Calculations on a W atom (in F3W; bonded to 3 F, and to 2 W of the surface) of the adsorbed product of the step WF4* → WF3* + F* (earlier: WF6 dissociates at its bond to F, then the fragment gives F to the face) on pristine W(110) (coverage 0.88 per nm²) with r2SCAN on r2SCAN+rVV10 geometries (remark: the product may have lower forms) yield a Bader effective charge of tungsten in the ground state of 1.25 e, a net Bader charge of the core-ionized tungsten atom, core-hole charge included of 0.79 e and an extra electrons in the adsorbate's Bader volumes with the core hole relative to the ground state (overestimate of charge transfer) of 1.37.
With r2SCAN on r2SCAN+rVV10 geometries, we obtain for a W atom (bonded to 6 F, and to O of the surface) of intact adsorbed WF6 on amorphous HfO2 with 6.7 F per nm² (coverage 0.84 per nm²) (remark: one small patch, and a learned potential made the glass; the surface is metastable, as it has a lower form; a bond of the surface opens; less sure, as electrons probably drifted into a level that the hole pulls down) a net Bader charge of the core-ionized tungsten atom, core-hole charge included of 3.12 e and an extra electrons in the adsorbate's Bader volumes with the core hole relative to the ground state (overestimate of charge transfer) of 0.55.
Calculations on an W atom dissolved interstitially in amorphous HfO2 (charge +5, mean over cells) with DFT-r2SCAN (remark: a learned potential made the glass; a saddle is unconfirmed) yield a Bader charge of W at the migration saddle point of 2.64 e, a net spin moment at the migration saddle point of 1 μ_B, a nearest-neighbor distance of W at the transition state of migration of 1.81 angstrom and a strain energy of the amorphous host at the migration saddle point of 16.70 eV.
With DFT-r2SCAN, we obtain for W substituting for Ir in IrAl in Pm-3m a q_Bader(W) of -2.25 e, an atomic magnetic moment of tungsten of 0 μ_B, a defect relaxation volume of 2.1 Å^3, a d_min(W-Al) of 2.57 angstrom and a d_min(W-Ir) of 3.05 angstrom.